Simulation summary

r²SCAN, against HSE06's band edges run on Bi2ZrO5 (Pnma, #62), native oxygen interstitial finished: defect's acceptor level, above the valence-band top = 0.82 eV, defect's deepest level, from the nearer band edge = 0.82 eV
r²SCAN, against HSE06's band edges run on Zn3BeS4 (R3m, #160), fluorine in an interstitial position finished: defect's acceptor level, above the valence-band top = 1.16 eV, defect's deepest level, from the nearer band edge = 1.16 eV
r²SCAN, against HSE06's band edges run on Sc2GeO5 (C2/c), Sr on Sc's site finished: defect's acceptor level, above the valence-band top = 1.44 eV, defect's deepest level, from the nearer band edge = 1.44 eV
r²SCAN+rVV10, against HSE06's band edges run on ZnTe (P6_422, #181), substitutional gold on the zinc site finished: defect's acceptor level, above the valence-band top = 0.09 eV, defect's deepest level, from the nearer band edge = 0.09 eV
r²SCAN, against HSE06's band edges run on GaAs, substitutional vanadium on the gallium site finished: defect's acceptor level, above the valence-band top = 1.27 eV, defect's deepest level, from the nearer band edge = 0.08 eV
r²SCAN, against HSE06's band edges run on perovskite ZnGeO3 (Pnma, #62), substitutional indium on the germanium site finished: defect's acceptor level, above the valence-band top = 0.76 eV, defect's deepest level, from the nearer band edge = 0.76 eV
r²SCAN+rVV10, against HSE06's band edges run on MgTe (F-43m, #216), substitutional phosphorus on the tellurium site finished: defect's acceptor level, above the valence-band top = 0.98 eV, defect's deepest level, from the nearer band edge = 0.98 eV
r²SCAN, against HSE06's band edges run on BeGeAsP (Cc), Ni on Ge's site finished: defect's acceptor level, above the valence-band top = 0.28 eV, defect's deepest level, from the nearer band edge = 0.28 eV
r²SCAN+rVV10, against HSE06's band edges run on InAl3Sb4 (P-43m, #215), substitutional vanadium on the indium site finished: defect's acceptor level, above the valence-band top = 1.00 eV, defect's deepest level, from the nearer band edge = 0.51 eV
r²SCAN, against HSE06's band edges run on Tm2S3 (P2_1/m, #11), substitutional zinc on the thulium site (remark: 4f levels left out) finished: defect's acceptor level, above the valence-band top = 0.42 eV, defect's deepest level, from the nearer band edge = 0.42 eV
r²SCAN, against HSE06's band edges run on Sr7W4O19 (C2/m, #12), substitutional antimony on the tungsten site finished: defect's acceptor level, above the valence-band top = 1.23 eV, defect's deepest level, from the nearer band edge = 1.23 eV
r²SCAN, against HSE06's band edges run on Cu2Al2Se3S (C2), Sb on Se's site finished: defect's acceptor level, above the valence-band top = 1.33 eV, defect's deepest level, from the nearer band edge = 1.13 eV
r²SCAN, against HSE06's band edges run on Ag2CdSiTeS3 (Cm, #8), substitutional germanium on the tellurium site finished: defect's acceptor level, above the valence-band top = 1.10 eV, defect's deepest level, from the nearer band edge = 0.39 eV, peak of the defect's emission = 0.78 eV, defect's classical barrier to capture = 0.47 eV
r²SCAN, against HSE06's band edges run on CuSCN (P63mc), As on S's site finished: defect's acceptor level, above the valence-band top = 1.24 eV, defect's deepest level, from the nearer band edge = 1.24 eV
a hydrogen-like model (on r²SCAN+rVV10's band mass) run on PbSnTe2 (P4/mmm, #123), oxygen in an interstitial position (remark: a hydrogen-like estimate) finished: defect's acceptor level, above the valence-band top = 0.00 eV, defect's deepest level, from the nearer band edge = 0.00 eV
r²SCAN+rVV10, against HSE06's band edges run on AgCd2AlTe4 (I-42m, #121), substitutional iron on the aluminum site finished: defect's acceptor level, above the valence-band top = 0.97 eV, defect's deepest level, from the nearer band edge = 0.85 eV